Calculations on Ge2BiSbTe5 (space group Cm) with AM05 (remark: doubtful: it includes the strain energy of another functional's geometry) yield an energy of formation of -0.07 eV/atom.